First-principles data

crystal & space group & case & theory & mean NN distance [Å] & vertical distance between the film's topmost and bottommost nuclei [Å] & shortest interatomic distance d$_{min}$ [Å] \\
\hline
monoclinic O$_3$Pb$_2$ & P2$_1$/c & (010) slab, 5.8 Å thick film & DFT (PBE) & 2.150 & 5.002 & 2.059 \\